As at the Σ3 (111)[1-10] symmetric tilt grain boundary in fcc Cu, most stable site, one solute atom per 0.66 nm²
functional: DFT-r2SCAN
nearest Cu neighbour distance from the As solute: 2.56 angstrom
Bader charge of the As solute: -0.38 e
Voronoi cell volume of the As solute: 11.9 Å^3